Calculated properties

pyrite-type SiN₂, uniaxial strain ε = +2.4% along [001] / HSE06 / theoretical band gap 6.72 eV
Ca₄Ir₄Si₃Ge (space group R3) / PBEsol / theoretical band gap 0.00 eV
C6H11NO2 (space group P-1), +1.5% uniaxial strain along [010], other dimensions held / r2SCANh (remark: doubtful: a label or description may not fit the structure that was computed) / theoretical band gap 6.26 eV
Na2LiCoH6 (space group Fm-3m) / HSE06 / theoretical band gap 4.58 eV
BaYCu₂Si₂ (space group P3̄m1) / HSE03 / theoretical band gap 0.00 eV
BaCuO₂ (space group Cmmm), uniaxial strain ε = -0.8% along [010] / r2SCAN / theoretical band gap 0.00 eV
SnTe (space group Pnma), (100) plane strained biaxially by +2.4% / LAK / theoretical band gap 0.86 eV; vs observed: unstrained SnTe (rock salt): band gap = 0.18 eV (300 K, direct)
CsCrP₂S₇ (space group C2) / r2SCAN / theoretical band gap 1.95 eV
W₂MoGe₂Si₄ (space group Fmm2), under +3% shear between [001] and [100] / PBEsol / theoretical band gap 0.00 eV
BaSrTe₂ (space group P4/mmm) / HSE06 / theoretical band gap 2.38 eV
CuCa2GaTe4 (space group I-42m) / M06-2X / theoretical band gap 3.99 eV
Zr₁₀NbW (space group P1̄) / HSE12s / theoretical band gap 0.00 eV
Si₄Ge₃Sn (space group Pmm2), (010) plane strained biaxially by +3% / PBEsol / theoretical band gap 0.00 eV
TiNi₆As (space group P4/mmm), lattice parameters set to TiNi₆Sb values / PBEsol / theoretical band gap 0.00 eV
CdPd5Zn2 (space group P42/mmc) / LDA / theoretical band gap 0.00 eV
Mo₃Ru₃AgAl (space group Pmm2), under +3% shear between [010] and [001] / HSE06 / theoretical band gap 0.00 eV
C₅H₉I₄Hg₂NO₂ (space group P1) / r2SCAN+rVV10 / theoretical band gap 2.86 eV
Nb3Ti4Ge4 (space group Immm) / N12 / theoretical band gap 0.00 eV
AlB₃N₃As (space group P6̄m2) / LDA / theoretical band gap 0.00 eV
V9Re4 (space group R-3m) / r2SCAN / theoretical band gap 0.00 eV
Mo5Ru3Ni2 (space group Cm), at 10 GPa / HSE12s / theoretical band gap 0.00 eV
CMn₂ (space group C2/m), two-up, two-down spin sequence / AM05 / theoretical band gap 0.00 eV
Mn₂Zr₂CSn₂ (space group I4/mmm) / PBEsol / theoretical band gap 0.00 eV
Hf₂ZrSiC₄ (space group P3m1), 10% unlike-species pairs, P3m1 ordering / rVV10 / theoretical band gap 1.04 eV
YCuF₆ (space group R3̄) / DD-RSH-CAM / theoretical band gap 8.25 eV
Se2Cl (space group C2/m) / evGW0@r2SCAN / theoretical band gap 1.51 eV
Pb6S5 (space group C2/m) / HSE06 / theoretical band gap 0.00 eV
PbSnHgSe3 (space group P21/m) / PBE0 / theoretical band gap 1.64 eV
InAu₂Sb (space group P4/mmm), uniaxial strain ε = +1% along [100] / HSE06 / theoretical band gap 0.00 eV
2H-PbI2 (space group P-3m1) / GW (G0W0@LDA) / theoretical band gap 3.24 eV; vs observed: band gap = 2.32 eV (hexagonal, 298 K)
U₄B₃C₅ (space group Pmm2) / HSE06 / theoretical band gap 0.00 eV
KInBr₃ (space group R3), lattice parameters set to KInCl₃ values / TASK / theoretical band gap 1.78 eV